Calculated properties

crystal; method; shortest Re-Re distance [Å]
the (21-34) twin boundary in hcp Re; r²SCAN; 2.47